First-principles data

crystal, space group, case, functional, remark, result
WTi4, C2/m, -, DFT-PBEsol, -, Debye temperature from elastic constants 336.9 K
ZrV2N3, R32, -, r²SCAN+D3(BJ)-ATM, -, calculated energy band gap 0.00 eV
Ra2ZnSeO6, Fm-3m, -, DFT (LDA), doubtful: the cell is unstable against strain in DFT, C11 125.7 GPa; C12 142.5 GPa; C44 97.92 GPa
Ta2Al, P-62m, -, DFT-HSE06, -, lowest optical-branch frequency at the BZ center (negative for an imaginary mode) -135.8 cm-1
ordered Sr2Ge0.5Sn0.5, R-3m, -, SOGGA11-X, -, calculated E_g (direct) 2.197 eV
ordered ZnSe0.6S0.2Te0.2, Cm, +1% biaxial strain in the (001) plane, DFT-r2SCAN, -, elastic strain energy 1.245 meV per atom; mean biaxial stress (tension positive) 0.854 GPa
InGaS2, R3m, "+1% uniaxial strain along [0001], other dimensions held", rVV10, without LO-TO splitting, highest Γ-point phonon frequency 316 cm-1
TiHfCN, I-4m2, -, WC, -, cell volume per atom 10.9 Å3/atom
sodium hexachlorozirconate(IV), R-3, -, r²SCAN+D3(BJ), doubtful, effective mass of electrons 3.49 m0
Mg3Y2Sc, P4/mmm, -, MACE-MPA-0 (machine-learned potential), -, lowest optical-branch frequency at the BZ center (negative for an imaginary mode) 81.25 cm-1
Zn2SeTe, P3m1, -, r²SCAN+D4, doubtful: it includes the strain energy of another functional's geometry, formation energy from the elements -0.66 eV per atom
AgS, C2/m, -, DFT-r2SCAN, -, density of electronic states g(E) within roughly 0.4 eV on either side of the Fermi level 0.352 states/eV per atom; maximum phonon frequency at Γ (simulation cell) 307.4 cm-1
Hg2CuTi-type Ti2CoGe, -, -, DFT-PBEsol, -, C12 129.7 GPa; C44 60.21 GPa; maximum atom-resolved spin moment 1.436 Bohr magnetons; Poisson's ratio (Hill) 0.349; polycrystalline longitudinal sound velocity 5.789 km/s; transverse wave speed c_T in a polycrystalline solid 2.789 km/s
Y3C, R-3c, -, DFT-r2SCAN, -, D_calc 4.599 g/cm3; average nearest-neighbour interatomic distance 2.512 Å; unit cell dimension a 6.281 Å; unit cell dimension c 17.68 Å; avg. NN distance at the C site (6 neighbors) 2.512 Å
Mg3Sc2Rh, P4/mmm, -, MACE-MPA-0 (machine-learned potential), -, lowest optical-branch frequency at the BZ center (negative for an imaginary mode) 84.79 cm-1
Y6MoO12, R-3, -, DFT-PBEsol, without LO-TO splitting, highest Γ-point phonon frequency 747 cm-1